First-principles data

Within DFT (r2SCAN), Sc3Cu4Ge2 (space group P-62m) is found to have an absorption of a small sphere in water (400 to 700 nm) of 16 μm²/μm³ and an absorption of a small sphere in water (700 to 1350 nm) of 6.4 μm²/μm³.
Within DFT (r2SCAN), Al5S8 (space group F-43m) is found to have an absorption of a small sphere in water (400 to 700 nm) of 0.71 μm²/μm³ and an absorption of a small sphere in water (700 to 1350 nm) of 10 μm²/μm³.